Calculated properties

r²SCAN with the coupling to phonons run on Al4Mo2Zr in #139 finished: linear specific heat coefficient γel (r2SCAN, incl. any SOC correction) = 9.03 mJ/(mol K²)
DFT (r2SCAN) run on Nd2O5C in #63 finished: shear modulus = 51 GPa, Young modulus = 135 GPa
Boltzmann equation in r²SCAN run on TaVO4 in I41md finished: proportion of κL due to wave-like phonon tunnelling at 300 K (Boltzmann equation, r2SCAN) = 4.95 %, mean relative phonon linewidth at 300 K (r2SCAN) = 1.8 %
r²SCAN+U run on CrLaTeO6 in #163 finished: maximum local magnetic moment = 2.43 μB, saturation magnetization = 0.00 T, lowest energy among non-FM spin configurations, referenced to FM = -5 meV per magnetic atom
DFT (r2SCAN) run on Cd3SrO4 in #44 finished: net spin moment = 0.00 μ_B/atom
Boltzmann equation in r²SCAN+U run on CrO2 in #62 (remark: without scattering by electrons or spins) finished: maximum-to-minimum directional phonon thermal conductivity ratio at 300 K from r²SCAN+U = 2.96, smallest eigenvalue of the κ_lat tensor (r2SCAN+U, T = 300 K) = 13.75 W/mK, average lattice thermal conductivity at 300 K from the Boltzmann transport equation with r2SCAN+U = 24.04 W/mK
hybrid DFT (HSE06) run on Sr2PBr in #166 finished: computed Eg = 2.23 eV
DFT (r2SCAN) run on Mo2C in #140 finished: volume per atom = 11.7 Å³/atom
r²SCAN+rVV10 run on InCuPr in #189 (remark: 4f moments left out) finished: net spin moment = 0.00 μ_B/atom
Boltzmann equation in r²SCAN, with Be's mass set to 65.4 run on Zn3BeSe4 in P-43m, temperature: 300, grain: 20, mass of: Be, mass: 65.4 finished: mean phonon thermal conductivity κph for 20 nm grains at 300 K from the Boltzmann transport equation with r2SCAN force constants and an altered mass for one atomic species = 3.76 W/mK
Boltzmann equation in the hybrid HSE06 run on Be2ZnTe3 in #9 finished: κC/(κP + κC) at 300 K (phonon BTE, HSE06) = 0.56 %, κL,max/κL,min (HSE06, 300 K) = 1.13, HSE06 lattice thermal conductivity along the least conductive direction at 300 K = 16.89 W/mK, mean phonon Γ/ω (HSE06, 300 K) = 0.5 %, HSE06-BTE ⟨κl⟩ at 300 K = 18.12 W/mK
hybrid DFT (HSE06) run on Tl2Se2S in #36 finished: computed smallest direct gap = 1.17 eV
DFT (r2SCAN) run on Al2PbO4 in #40 finished: lattice thermal conductivity κa at 300 K from r2SCAN BTE calculations = 2.05 W/mK, component of the lattice thermal conductivity tensor along b at 300 K (DFT-r2SCAN, BTE) = 2.75 W/mK, c-axis κ_lat at 300 K from first-principles Boltzmann transport (r²SCAN) = 1.83 W/mK, phonon mean-free-path at a normalised accumulated thermal conductivity of 0.5 at 300 K (Peierls–Boltzmann equation, r²SCAN) = 2.4 nm, mean κ_lat at 300 K with no phonon–isotope scattering (r2SCAN phonon BTE) = 2.21 W/mK, 4ph scattering rate Γ_4ph normalised by the total rate for heat-carrying modes at 300 K (BTE with r2SCAN force constants) = 22.1 %
HSE06, on the structure from r²SCAN+U, of the electrons alone, at long wavelengths run on CoAs2O6 in P-31m finished: optical anisotropy Δn = 0.140, real part of the refractive index = 1.950
DFT (r2SCAN) run on corundum-type Ga2O3, (0001) face finished: ionisation energy = 6.99 eV
r²SCAN+rVV10 run on SnPbTe2 in #166 finished: formation energy per atom = -0.38 eV/atom